{"compound": "Cs3RbGa4H4", "space_group": "Pm, #6", "method": "PBEsol", "formation energy [eV per atom]": -0.19}
{"compound": "CoAgSn6", "space_group": "R-3", "method": "AM05", "formation energy [eV per atom]": 0.02}
{"compound": "YZnAsO", "space_group": "P4/nmm", "method": "PBEsol", "formation energy [eV per atom]": -1.88}
{"compound": "Li7Pt2", "space_group": "P-31m, #162", "method": "MACE-MPA-0 (machine-learned potential)", "formation energy [eV per atom]": -0.29}
{"compound": "SrNiGe2", "space_group": "Cmcm, #63", "method": "PBEsol", "formation energy [eV per atom]": -0.57}
{"compound": "Mn2Fe4SiGe", "space_group": "P4/mmm, #123", "method": "PBEsol", "formation energy [eV per atom]": -0.29}
{"compound": "ZrAgGe", "space_group": "I4/mmm, #139", "method": "WC", "remark": "doubtful: it includes the strain energy of another functional's geometry", "formation energy [eV per atom]": -0.55}
{"compound": "Zr3Sb", "space_group": "I-4, #82", "method": "BEEF-vdW", "formation energy [eV per atom]": -0.47}
{"compound": "SrCa3MgIn3", "space_group": "R-3m, #166", "system": "ordering with R-3m symmetry, 25% of pairs unlike", "method": "r2SCAN", "formation energy [eV per atom]": -0.46}
{"compound": "TiRuAl", "space_group": "Amm2, #38", "method": "PET-OMAD-S (machine-learned potential)", "formation energy [eV per atom]": -0.42}
{"compound": "Sc3ZrRu4", "space_group": "C2/m", "method": "PBEsol", "formation energy [eV per atom]": -0.57}
{"compound": "Ta5Nb5Mn2", "space_group": "Pmmm", "method": "MACE-MPA-0 (machine-learned potential)", "formation energy [eV per atom]": -0.03}
{"compound": "Co4Ga3Ge", "space_group": "R-3m", "method": "MACE-MPA-0 (machine-learned potential)", "formation energy [eV per atom]": -0.25}
{"compound": "CaLaAuCd", "space_group": "F-43m, #216", "method": "PET-OMAD-S (machine-learned potential)", "formation energy [eV per atom]": -0.58}
{"compound": "InAgS", "space_group": "R-3m, #166", "method": "r2SCAN", "formation energy [eV per atom]": -0.08}
{"compound": "CuZnHgBS4", "space_group": "I-4", "method": "HSE06", "formation energy [eV per atom]": -0.50}
{"compound": "Ni3Li", "space_group": "Pmm2", "method": "LDA", "formation energy [eV per atom]": 0.00}
{"compound": "Ti6SiC2", "space_group": "P-6, #174", "method": "MS-B86bl", "formation energy [eV per atom]": -0.51}
{"compound": "GeSc2Se2Te2", "space_group": "R-3m, #166", "method": "PET-OMAD-S (machine-learned potential)", "formation energy [eV per atom]": -0.56}
{"compound": "CsWSO6", "space_group": "P312, #149", "method": "PBEsol", "formation energy [eV per atom]": -1.60}
{"compound": "Ba5Pt2Sn", "space_group": "I4/mcm, #140", "method": "SevenNet-l3i5 (machine-learned potential)", "formation energy [eV per atom]": -0.75}
{"compound": "VWAl", "space_group": "P3m1, #156", "method": "TPSS", "formation energy [eV per atom]": -0.13}
{"compound": "TaNb3As2P2", "space_group": "Cm", "method": "PBEsol+SOC", "remark": "doubtful: it includes the strain energy of another functional's geometry", "formation energy [eV per atom]": -0.89}
{"compound": "SrPbHfNbO6", "space_group": "P4/nmm, #129", "method": "r2SCAN", "formation energy [eV per atom]": -2.94}
{"compound": "Ni2AuCuSn4", "space_group": "P-3m1, #164", "method": "PBEsol", "formation energy [eV per atom]": -0.24}
{"compound": "TiPdNi2Ge2", "space_group": "P4mm, #99", "method": "PBEsol", "formation energy [eV per atom]": -0.51}
{"compound": "TiMn2Se6", "space_group": "P-3m1, #164", "method": "HSE06", "remark": "doubtful: it includes the strain energy of another functional's geometry", "formation energy [eV per atom]": -0.74}
{"compound": "InSbSeTe2", "space_group": "R-3m, #166", "system": "ordering with R-3m symmetry, 0% of pairs unlike", "method": "rev-vdW-DF2", "formation energy [eV per atom]": -0.24}
{"compound": "In3Al4AsBi6", "space_group": "R3m, #160", "method": "WC", "remark": "doubtful: it includes the strain energy of another functional's geometry", "formation energy [eV per atom]": 0.06}
{"compound": "In2B2P3As", "space_group": "P3m1, #156", "method": "PET-MAD-S 1.6 (machine-learned potential)", "formation energy [eV per atom]": 0.01}
{"compound": "LaLiF4", "space_group": "P4/mmm, #123", "method": "PBEsol", "formation energy [eV per atom]": -3.67}
{"compound": "Sc3Mn2Ag", "space_group": "P4/mmm, #123", "method": "r2SCAN", "remark": "doubtful: it relaxed to a cell whose proportions differ from the given one's by over 8%", "formation energy [eV per atom]": -0.15}